DFT results

Within r2SCAN+rVV10, a (001)-oriented SrRuO3/P4mm-BaTiO3/SrRuO3 heterostructure with SrO-terminated electrodes under short-circuit boundary conditions (t_FE = 17 cation layers, TiO2-terminated, film strain ε_xx = ε_yy = -2%, cubic perovskite SrRuO3 strained to the FE lattice, sharp interfaces, single domain, layer index starting at the interface at the tail of P) (remark: not checked against measurements) is found to have a Fermi-level density of states of cation layer 7 of 6.2e-08 per eV per cation, a Fermi-level density of states of cation layer 8 of 2.1e-09 per eV per cation, a Fermi-level density of states of cation layer 9 of 1.4e-07 per eV per cation, a Fermi-level density of states of cation layer 10 of 4.3e-09 per eV per cation, a Fermi-level density of states of cation layer 11 of 2e-06 per eV per cation and a Fermi-level density of states of cation layer 12 of 1.1e-07 per eV per cation.
Within r2SCAN ΔSCF on r2SCAN+rVV10 geometries, an F atom (in a molecule with no bond to the surface; bonded to H; accepting an H bond from O, donating an H bond to O) of intact adsorbed HF on amorphous SiO2 with 4.1 OH groups/nm² (θ = 0.69 nm⁻²) (remark: not checked against measurements; one small patch, and a learned potential made the glass; the surface is metastable, as it has a lower form) is found to have a ΔBE(F 1s) vs. F bonded to H in HF(g) of -1.66 eV, a F 1s initial-state shift vs. H-bound F in HF(g) of 0.13 eV and a final-state term of ΔBE(F 1s) vs. gas-phase HF (reference F bonded to H) of -1.79 eV.
Within HSE06 ΔSCF on r2SCAN+rVV10 geometries, a surface Zr atom (bonded to 6 O, and to S of the adsorbate; 1.8 Å below the adsorbate-free surface's top heavy atom; one of 2 alike) beside reacted H2S (split into SH (on Zr) and H (on O)) on hydroxylated (-111) face of monoclinic-phase ZrO2 bearing 4.5 bridging OH groups per square nanometer (θ = 0.75 nm⁻²) (remark: its lab check passed, but had no case like this; its calibration, in a metal, may not carry over; other products may be lower; less sure for a transition metal in a compound) is found to have an E_B(Zr 3d5/2) (adsorbate-free surface E_vac = 0, calibrated to one experimental line) of 186.10 eV.
the elementary step CH2C(CH)O* + * → CHC(CH)O* + H* on Ru(10-15) was studied in optB88-vdW//rev-vdW-DF2 (remark: not checked against measurements), where its reaction energy with each species adsorbed separately equals -0.01 eV.
Within LC-ωPBE-D3(BJ)/SMD//B3LYP-D4, HF2⁻-induced splitting of Ga(OH)2(H2O)-OGa(OH)2(H2O) (Ga2O3 model cluster) at its Ga–O bond under aqueous conditions (extra explicit waters: 3, etchant: 1 M, path: new group binds to the metal first) (remark: this method missed its lab check; in ωB97M-V/SMD it lies below a neighboring minimum, so is no barrier from that side; includes the metal's uptake of water; the metal may hold too few waters; forms with a further bridge, which can be much lower, were left out) is found to have a ΔG at 25 °C from the separated reactants to the first transition state (Ga–F bond formation with hydrogen transfer) of 17.3 kJ mol⁻¹, a Gibbs free energy ΔG at 25 °C of the second transition state, in which the Ga–F bond forms and hydrogen is transferred, referenced to infinitely separated reactants of -1.7 kJ mol⁻¹ and a free energy of the third transition state (Ga-O bond breaking) with respect to the isolated reactants at 25 °C of -7.3 kJ mol⁻¹.
Within r2SCAN, an O atom (bonded to 3 In at 2.07 to 2.12 Å) in amorphous InGaZnO_x (In/Ga/Zn molar ratio 5/1/3) (quenched sample no. 4, free of defects) (remark: such values missed their lab check; a learned potential made the glass) is found to have a ¹⁷O QCC (C_Q) of 3.75 MHz and a quadrupole asymmetry parameter η of 0.18.
Within HSE06 on r2SCAN geometries, an O atom (bonded to 2 In and 1 Zn; 2.15 Å from the defect) at interstitial H (charge +1; as a hydroxyl; nearest metals Zn at 2.4 Å, Zn at 2.5 Å, In at 2.6 Å, In at 2.8 Å and Ga at 3.3 Å) in a-InGaZnO4 obtained at a quenching rate of 3 K ps⁻¹ (remark: such values missed their lab check; a learned potential made the glass) is found to have a ¹⁷O QCC (C_Q) of 6.24 MHz.
A Ga-site vacancy neighboring a P-site vacancy (VGa–VP) in cubic gallium phosphide (charge +1, spin 1/2, about Cs symmetry, nucleus: P with 3 Ga at 2.31 to 2.34 Å, 3.6 Å from the atom with the most spin, mean of 2 alike) was studied in HSE06, where its spin-up minus spin-down electron count in the atom's Voronoi cell equals 0.056 electrons, its PAW-sphere s spin population of the atom equals 0.007 electrons, its integrated p spin density inside the atomic PAW sphere equals 0.029 electrons and its atomic d spin population ρ_d (PAW sphere) equals 0.001 electrons.
the gas-phase dissociation InHMeCl → InHMe + Cl was studied in CCSD(T)//ωB97X-D3(BJ) (remark: not checked against measurements), where its bond dissociation energy D_0 equals 4.27 eV.
Mg on Si's site next to interstitial O in β-Si3N4 (P63/m) (charge -2) was studied in r2SCAN (remark: such values missed their lab check), where its N 1s binding-energy shift from the defect-free crystal in the initial-state approximation (average of 2 atoms 3.4 Å from the defect center) equals -0.97 eV, its ΔE_B(Si 2p) w.r.t. perfect bulk (initial-state approx., 1 atom, 3.6 Å from defect center) equals -0.62 eV, its ΔE_B(Si 2p) w.r.t. perfect bulk (initial-state approx., 1 atom, 3.8 Å from defect center) equals -1.37 eV and its ΔE_B(N 1s) w.r.t. perfect bulk (initial-state approx., 1 atom, 3.9 Å from defect center) equals -0.75 eV.
5-atom Bi cluster on H-passivated Si(111) with one H per surface Si atom (lowest-lying isomer found, unreacted with the support) was studied in PBEsol (remark: the same calculation in r2SCAN+rVV10 missed its lab check), where its E_b/n relative to isolated gas-phase atoms (positive = bound) equals 2.31 eV and its energy required to break up into separate 3- and 2-atom clusters on the surface equals 2.55 eV.
Within r2SCAN + Landauer transport, the Mo-terminated A15 Mo3Si(001) / 7 O atoms per nm² / Mo2Si-terminated A15 Mo3Si(001) junction (listed from the bottom up, close-packed rows parallel) (remark: this method missed its lab check on sharp joins of pure metals; an idealized interface; may not be converged) is found to have a RA product of 1.51 fΩ m², a mean electron reflection probability of 55.0 % and a Landauer conductance per unit area of 0.3628 ×10¹⁵ S/m².